DFT results

HgIn4P4Se (R3m); PBEsol (remark: doubtful: the gap is so narrow that the bands may be inverted); me*: 0.03 m_e
Sr₂TiGaN (P4/mmm, tetragonal); PBEsol+DMFT; highest long-lived on-site d-electron moment in the paramagnetic (PM) phase: 1.054 Bohr magnetons; highest instantaneous on-site magnetic moment of the d electrons: 1.671 Bohr magnetons; mass enhancement factor: 3.295
YCd₂ (P6/mmm, hexagonal); r²SCAN; crystal density: 7.133 g cm⁻³; mean NN distance: 2.991 Å; unit-cell parameter a: 4.887 Å; cell parameter along the c axis: 3.530 Å; mean Cd-site bond distance (CN = 3): 2.822 Å
CaSc₂HfO₆ (R3̄, rhombohedral); DSH; calculated min. direct gap: 8.142 eV